Calculated properties

Task: estimate the r2SCAN result for hexagonal Hf2Ta3Ir (P63/mmc).
Answer: reflectance (450 nm) 53 %, reflectance (550 nm) 61 %, reflectance (633 nm) 61 % and reflectance (650 nm) 62 %